TiCrC$_{2}$ (P6$_{3}$/mmc), (10$\bar{1}$0) face
functional: r²SCAN
remark: on (10−10), next to Cr
adsorption energy ΔE$_{ads}$ of H$_{2}$ dissociated into neighboring fragments, calculated with r2SCAN: 0.17 eV